cubic K2YbCuCl6 (space group Fm-3m)
functional: r2SCAN+rVV10
mean Bader basin volume (K): 23.2 Å³
mean Bader basin volume (Yb): 13.9 Å³
mean Bader basin volume (Cu): 10.9 Å³
mean Bader basin volume (Cl): 31.0 Å³

Mg2SeS (space group R-3m)
functional: DFT (r2SCAN)
mean Bader basin volume (Mg): 5.9 Å³
mean Bader basin volume (Se): 33.4 Å³
mean Bader basin volume (S): 31.0 Å³

tetragonal VIrPt2 (space group P4/mmm)
functional: DFT (r2SCAN)
mean Bader basin volume (V): 8.9 Å³
mean Bader basin volume (Ir): 16.3 Å³
mean Bader basin volume (Pt): 16.2 Å³

orthorhombic La2SnSe5 (space group Pbam)
functional: r2SCAN+rVV10
mean Bader basin volume (La): 21.1 Å³
mean Bader basin volume (Sn): 17.5 Å³
mean Bader basin volume (Se): 28.9 Å³

hexagonal ScNi2Al3 (space group P6/mmm)
functional: DFT (r2SCAN)
mean Bader basin volume (Sc): 11.7 Å³
mean Bader basin volume (Ni): 24.2 Å³
mean Bader basin volume (Al): 9.5 Å³

monoclinic Tl2AgICl4 (space group P2/m)
functional: r2SCAN+rVV10
mean Bader basin volume (Tl): 29.0 Å³
mean Bader basin volume (Ag): 23.2 Å³
mean Bader basin volume (I): 33.8 Å³
mean Bader basin volume (Cl): 26.9 Å³

monoclinic Au3(AsF6)2F6 (space group P21/c)
functional: r2SCAN+rVV10
mean Bader basin volume (Au): 17.4 Å³
mean Bader basin volume (As): 5.2 Å³
mean Bader basin volume (F): 13.6 Å³

niccolite (nickel monoarsenide)
functional: DFT (r2SCAN)
mean Bader basin volume (Ni): 10.9 Å³
mean Bader basin volume (As): 17.3 Å³

CuAuSn (space group I4/mmm)
functional: DFT (r2SCAN)
mean Bader basin volume (Cu): 12.3 Å³
mean Bader basin volume (Au): 22.1 Å³
mean Bader basin volume (Sn): 19.7 Å³

orthorhombic Zr4PdAu (space group Cmmm)
functional: DFT (r2SCAN)
mean Bader basin volume (Zr): 18.0 Å³
mean Bader basin volume (Pd): 23.1 Å³
mean Bader basin volume (Au): 25.5 Å³

tetragonal Cs2TcI2Br4 (space group I4/mmm)
functional: r2SCAN+rVV10
mean Bader basin volume (Cs): 37.3 Å³
mean Bader basin volume (Tc): 14.5 Å³
mean Bader basin volume (I): 44.6 Å³
mean Bader basin volume (Br): 36.4 Å³

RhSi3P3 (space group P21)
functional: DFT (r2SCAN)
mean Bader basin volume (Rh): 18.1 Å³
mean Bader basin volume (Si): 10.5 Å³
mean Bader basin volume (P): 22.2 Å³

LaPd6In6 (space group Immm)
functional: DFT (r2SCAN)
mean Bader basin volume (La): 22.2 Å³
mean Bader basin volume (Pd): 18.9 Å³
mean Bader basin volume (In): 19.4 Å³

Ca5Pt2Sn5 (space group C2/m)
functional: DFT (r2SCAN)
mean Bader basin volume (Ca): 14.8 Å³
mean Bader basin volume (Pt): 30.4 Å³
mean Bader basin volume (Sn): 34.8 Å³

tetragonal CaRhZnGa2 (space group I-4m2)
functional: DFT (r2SCAN)
mean Bader basin volume (Ca): 13.9 Å³
mean Bader basin volume (Rh): 22.5 Å³
mean Bader basin volume (Zn): 16.1 Å³
mean Bader basin volume (Ga): 19.4 Å³

orthorhombic Mn2Al5Ge5 (space group Cmcm)
functional: DFT (r2SCAN)
mean Bader basin volume (Mn): 12.6 Å³
mean Bader basin volume (Al): 9.4 Å³
mean Bader basin volume (Ge): 24.9 Å³